Calculated properties

Formula & Symmetry & Case & Functional & Cr³⁺ ⁴T2 band energy [eV] & Cr(III) ⁴T1(F) vertical excitation energy [eV] \\
\hline
CsAlMo2O8 & P-3m1 & - & NEVPT2 & 2.07 & 3.10 \\
Ba4Al2Hf2O11 & P63/mmc & - & NEVPT2 & 1.84 & 2.80 \\
InAlTeO6 & P312 & - & NEVPT2 & 1.47 & 2.35 \\
Ba3In(BO3)3 & R-3 & - & NEVPT2 & 2.00 & 3.00 \\
wolframite-type ScTaO4 & - & ion: Cr3+, site: Sc & NEVPT2 & 1.78 & 2.79 \\